Computed values

[ωB97X-D3(BJ)] homogeneous gas reaction of VOCl₃ with CO yielding VCl₃ and CO₂ by transfer of an oxygen atom: reaction entropy at 298 K and 1 bar = 12.1 J/(mol K)
[ωB97X-D3(BJ)] the gas-phase ligand exchange In(C2H5)Cl2 + Zn(C2H5)2 → In(C2H5)2Cl + Zn(C2H5)Cl: reaction entropy at 298 K and 1 bar = -2.7 J/(mol K), zero-point contribution to the reaction enthalpy = 1.7 kJ/mol
[ωB97X-D3(BJ)] homogeneous gas reaction in which SiHCl(CH₃)₂ and Al(CH₃)₃ swap ligands to yield SiH(CH₃)₃ and Al(CH₃)₂Cl: reaction entropy at 298 K and 1 bar = -8.0 J/(mol K), zero-point contribution to the reaction enthalpy = 4.0 kJ/mol
[ωB97X-D3(BJ)] gas-phase formation of Si(NH₂)₄ and HCl from SiCl(NH₂)₃ and NH₃ by protonolysis: reaction entropy at 298 K and 1 bar = -24.8 J/(mol K), zero-point contribution to the reaction enthalpy = -5.8 kJ/mol
[ωB97X-D3(BJ)] gas-phase reaction WCl5 + Si(OH)(OSiH3)3 → W(OH)Cl4 + SiCl(OSiH3)3, second reactant: a molecular model of a lone silanol; surface modeled: silica: reaction entropy at 298 K and 1 bar = 7.3 J/(mol K)
[ωB97X-D3(BJ)] homogeneous gas reaction in which NbH₂Cl₃ and SiH₄ swap ligands to yield NbH₃Cl₂ and SiH₃Cl: reaction entropy at 298 K and 1 bar = 6.5 J/(mol K), zero-point contribution to the reaction enthalpy = 1.8 kJ/mol
[ωB97X-D3(BJ)] gas-phase ligand exchange NiCp(NO) + Al(CH3)3 → Ni(CH3)(NO) + Al(CH3)2Cp (remark: spin-contaminated): reaction entropy at 298 K and 1 bar = 32.0 J/(mol K), zero-point contribution to the reaction enthalpy = -2.9 kJ/mol
[ωB97X-D3(BJ)] the gas-phase oxidative addition Rh(EtCp)(CO) + SiH2Cl2 → Rh(SiH2Cl)(EtCp)Cl(CO): reaction entropy at 298 K and 1 bar = -187.8 J/(mol K), zero-point contribution to the reaction enthalpy = 8.5 kJ/mol
[ωB97X-D3(BJ)] the gas-phase abstraction Sc(N(CH3)2)3 + Cl → Sc(CH3NCH2)(N(CH3)2)2 + HCl: reaction entropy at 298 K and 1 bar = 35.7 J/(mol K), zero-point contribution to the reaction enthalpy = -16.2 kJ/mol
[ωB97X-D3(BJ)] gas-phase protolysis MoCp2Cl2 + N2H4 → Mo(NH2NH)CpCl2 + CpH: reaction entropy at 298 K and 1 bar = 27.5 J/(mol K), zero-point contribution to the reaction enthalpy = -6.9 kJ/mol
[ωB97X-D3(BJ)] homogeneous gas reaction in which NiCl₂ and AlH(CH₃)₂ swap ligands to yield NiHCl and Al(CH₃)₂Cl: reaction entropy at 298 K and 1 bar = 16.0 J/(mol K), zero-point contribution to the reaction enthalpy = -2.0 kJ/mol
[ωB97X-D3(BJ)] gas-phase formation of SiF₂(OCH₃)₂ and HF from SiF₃OCH₃ and CH₃OH by protonolysis: reaction entropy at 298 K and 1 bar = -14.0 J/(mol K), zero-point contribution to the reaction enthalpy = -5.7 kJ/mol